First-principles data

Crystal; Space group; Functional; Result
CaO6Pt3; Cmmm; r2SCAN shifted to the HSE06 gap; "refractive index at long wavelengths 3.02; electronic permittivity 9.10; refractive index at 589 nm 3.42; birefringence at long wavelengths 0.462; birefringence at 589 nm 0.210; onset of direct absorption at 1 per μm 1.39 eV"
Ni2Pt3Cu; P4/mmm; r2SCAN meta-GGA; "shear modulus 89.1 GPa; Young's modulus 236 GPa; Poisson ratio 0.32; density 16 g/cm³; hydrostatic bulk modulus 224 GPa; universal anisotropy index 0.63"
huntite-type B4CeFe3O12; -; r2SCAN+U; bulk modulus 176 GPa
CaLaY2Ru; P4/mmm; r2SCAN meta-GGA; "shear modulus 20.0 GPa; Young's modulus 52.1 GPa; Poisson ratio 0.30; density 4.52 g/cm³; hydrostatic bulk modulus 42.8 GPa; universal anisotropy index 0.12"
CeI2Br; P21/m; r2SCAN+U; magnetisation 0.078 T
Cu2F8RbSn; P-1; r2SCAN+U; site moments (Cu) 0.41 μB
Sc4NiSi8; Pmm2; r2SCAN meta-GGA; resistivity times mean free path along worst axis 74.9 ×10⁻¹⁶ Ω m²
BrF2KO2; Cmcm; r2SCAN shifted to the HSE06 gap; "refractive index at long wavelengths 1.56; electronic permittivity 2.44; refractive index at 589 nm 1.58; birefringence at long wavelengths 0.178; birefringence at 589 nm 0.191; Abbe number 35"
Ag3Br2F6Pb; C2/m; r2SCAN meta-GGA; "resistivity times mean free path along worst axis 110 ×10⁻¹⁶ Ω m²; spin polarisation of current -58 %"
AuPtRhZr; Pmmm; r2SCAN meta-GGA; "elastic constant (C44) 113 GPa; elastic constant (C55) 120 GPa; elastic constant (C66) 118 GPa"
I2SSeZr; P-1; r2SCAN+rVV10; "hole density of states mass 2.1 m_e; effective density of valence states at 300 K 7.9e+19 per cm³; distance to the next valence band 0.27 eV"
C7H6CuMo2N4O7; P-1; r2SCAN+rVV10; electron effective mass 27.00 electron masses
CaCrO5Si; C2/c; HSE06 hybrid DFT; calculated band gap 1.6 eV
Fe2RhSi; P4mm; r2SCAN meta-GGA; "states at the Fermi level per eV per atom of its element (Fe 3d) 0.27; states at the Fermi level per eV per atom of its element (Rh 4d) 0.33; states at the Fermi level per eV per atom of its element (Si 3p) 0.17"
V2RhIr; P4/mmm; r2SCAN meta-GGA; "field gradient Vzz (V) -1.25 ×10²¹ V/m²; field gradient's asymmetry (V) 0.86; quadrupole coupling size (V) 1.57 MHz; highest NQR line (V) 0.309 MHz; field gradient Vzz (Rh) 5.64 ×10²¹ V/m²; field gradient's asymmetry (Rh) 0.23"
Cs3Ca2HgF9; P-3m1; r2SCAN meta-GGA; "electron mass (in the ab plane) 1.4 m_e; electron mass (along c) 1.5 m_e"